First-principles data

## Ta5VPt2 (P-4m2)
r2SCAN+D3(BJ)-ATM results
density of states within about 0.4 eV of the Fermi level: 0.840 states/eV per atom
spin polarisation near the Fermi level: 11.74 %
largest spin moment on one atom: 1.220 μB

## YNi3Si3 (I4/mmm), Cu substituting for Ni (5-fold site), 1 in 12
HSE06 results
density of states within about 0.4 eV of the Fermi level: 0.280 states/eV per atom

## AuCu5Zn2 (Pbam), neutral Cu vacancy (site 2 of 3), simulation box of 32 atoms
r²SCAN results
density of states within about 0.4 eV of the Fermi level: 0.280 states/eV per atom

## Zr2Mo3Si4 (P21/c), neutral Si vacancy (next to 5 Mo, 1 Si and 3 Zr), simulation box of 36 atoms
PBEsol results
density of states within about 0.4 eV of the Fermi level: 0.579 states/eV per atom

## ordered Ta0.5Nb0.5Mo3 (P4/mmm)
r2SCAN+SOC results
density of states within about 0.4 eV of the Fermi level: 0.492 states/eV per atom

## HfPd2Ag (P4/mmm), neutral Ag vacancy, simulation box of 32 atoms
HSE06 results
density of states within about 0.4 eV of the Fermi level: 0.283 states/eV per atom

## Nb2CN (Imm2)
LAK results
density of states within about 0.4 eV of the Fermi level: 0.488 states/eV per atom

## Ba6PdAu2Ag (R3), neutral antisite Ag on the Au sublattice (next to 6 Ba and 1 Pd), simulation box of 30 atoms
BEEF-vdW results
density of states within about 0.4 eV of the Fermi level: 0.751 states/eV per atom

## Pd3Ni (P4/mmm), neutral interstitial N atom, simulation box of 32 atoms
PBEsol results
density of states within about 0.4 eV of the Fermi level: 1.466 states/eV per atom
spin polarisation near the Fermi level: -24.17 %
net spin moment of the cell: 9.311 μB
largest spin moment on one atom: 0.890 μB

## RhNi3Se8 (P-3m1), neutral Se-on-Ni antisite, 36-atom cell
HSE06+D3(BJ) results
density of states within about 0.4 eV of the Fermi level: 0.234 states/eV per atom

## LaMnRhGe2 (I-4m2), Pt substituting for Rh, 1 in 6
r²SCAN results
density of states within about 0.4 eV of the Fermi level: 0.488 states/eV per atom
spin polarisation near the Fermi level: -1.74 %
net spin moment of the cell: 0.404 μB
largest spin moment on one atom: 3.864 μB

## Ti4C2PSe (P-6m2)
N12 results
density of states within about 0.4 eV of the Fermi level: 0.419 states/eV per atom

## SrRh6Ge3Si (P-6m2), In replacing Si, 1/6 substitution
HSE06 results
density of states within about 0.4 eV of the Fermi level: 0.288 states/eV per atom

## ordered Hf0.5Zr0.5Sb0.5As0.5 (P-3m1)
r²SCAN results
density of states within about 0.4 eV of the Fermi level: 0.297 states/eV per atom

## HfNiSiGe (Pm)
PBEsol results
density of states within about 0.4 eV of the Fermi level: 0.274 states/eV per atom
energy of mixing from HfNiSi2 and HfNiGe2 in the Cmcm structure: 21.16 meV/atom

## SrAuBi (F-43m)
r²SCAN results
density of states within about 0.4 eV of the Fermi level: 0.122 states/eV per atom
shear modulus (Hill average): 17.84 GPa
Young's modulus (Hill average): 47.81 GPa
elastic constant C11: 84.19 GPa
elastic constant C12: 32.52 GPa
elastic constant C44: 13.87 GPa

## MgZn2-type BaMg2
HSE06 results
density of states within about 0.4 eV of the Fermi level: 0.680 states/eV per atom

## Hg2CuTi-type Mn2CoGe, Zn replacing Ge, 1/8 substitution
PBEsol results
remark: doubtful
density of states within about 0.4 eV of the Fermi level: 0.770 states/eV per atom
spin polarisation near the Fermi level: 55.34 %
net spin moment of the cell: 22.01 μB
largest spin moment on one atom: 2.626 μB

## Ti6N (C2/m)
r2SCAN+SOC results
density of states within about 0.4 eV of the Fermi level: 0.824 states/eV per atom

## RuNiAl12 (Amm2)
r²SCAN results
density of states within about 0.4 eV of the Fermi level: 0.368 states/eV per atom

## PtSi2 (Fm-3m)
HSEsol results
density of states within about 0.4 eV of the Fermi level: 0.225 states/eV per atom

## Ru5Rh2Al7 (P2/m), Co replacing Rh, 1/4 substitution
HSE06 results
density of states within about 0.4 eV of the Fermi level: 0.396 states/eV per atom

## Pd4Ga3Ge (R3), neutral B interstitial, 32-atom cell
OFR2 results
density of states within about 0.4 eV of the Fermi level: 0.297 states/eV per atom

## Fe5Si3 (P63/mcm), Mo substituting for Fe (15-fold site), 1 in 20
EV93 results
remark: doubtful: the cells may differ in a second way, such as a distortion that only some of them made, so their differences needn't come from the stated change
density of states within about 0.4 eV of the Fermi level: 0.762 states/eV per atom
spin polarisation near the Fermi level: -43.58 %
net spin moment of the cell: 33.51 μB
largest spin moment on one atom: 2.666 μB

## ZrTi3Ge3Si5 (P2), Ga substituting for Ge (next to 2 Ge, 7 Si, 3 Ti and 2 Zr), 1 in 9
r2SCAN+D3(BJ) results
density of states within about 0.4 eV of the Fermi level: 0.364 states/eV per atom

## Sc8As3Te3Se (R-3m)
HSE06 results
density of states within about 0.4 eV of the Fermi level: 0.410 states/eV per atom

## MgGa3 (Pm-3m), neutral Mg vacancy, simulation box of 32 atoms
r2SCAN-L results
remark: doubtful
density of states within about 0.4 eV of the Fermi level: 0.417 states/eV per atom

## Hf5IrGa2 (Fmmm), Zr replacing Hf (6-fold site), 1/20 substitution
r2SCAN+SOC results
density of states within about 0.4 eV of the Fermi level: 0.955 states/eV per atom

## MgZrRuRh (P4mm)
MS-PBEl results
density of states within about 0.4 eV of the Fermi level: 0.457 states/eV per atom

## Ag8Si (C2/m)
AM05 results
remark: doubtful
density of states within about 0.4 eV of the Fermi level: 0.265 states/eV per atom

## Sc3Bi2Se (C2/m), Pb replacing Bi (site 2 of 3), 1/12 substitution
HSE06 results
density of states within about 0.4 eV of the Fermi level: 0.319 states/eV per atom

## TaMo3S6Se2 (P-6m2)
TM results
density of states within about 0.4 eV of the Fermi level: 0.203 states/eV per atom